Task: estimate the r2SCAN+SOC result for Ag₂Au₄Pd₅(100) [P-1, triclinic] (14.3-Å-thick slab).
Answer: work function 5.01 eV

Q: What does r2SCAN+SOC give for AlZnCuPd(110) [F-43m, cubic] (6.3-Å-thick slab) (remark: doubtful: the k-mesh, or the interpolation on it, may be too coarse)?
A: The work function is 4.77 eV.

Task: estimate the r2SCAN result for Ir₂Si(010) [Pnma, orthorhombic] (8.0-Å-thick slab).
Answer: work function 5.09 eV

Task: estimate the r2SCAN result for the (100) surface of Y2HfGa2 [P4/mbm] (7.3 Å film).
Answer: work function 2.97 eV

Q: What does r2SCAN give for the (100) surface of Mg2LaInSi [I4mm] (6.6 Å film)?
A: The work function is 3.69 eV.

Q: What does r2SCAN give for ordered Hf₀.₅Ti₀.₅B₂(100) [I-4m2, tetragonal] (9.5-Å-thick slab)?
A: The work function is 4.67 eV.

Task: estimate the rev-vdW-DF2 result for RuCoYGe₂(100) [I-4m2, tetragonal] (4.0-Å-thick slab).
Answer: work function 4.56 eV

Task: estimate the HSE06 result for Pd₃AsSe(100) [C2/m, monoclinic] (15.3-Å-thick slab).
Answer: work function 4.92 eV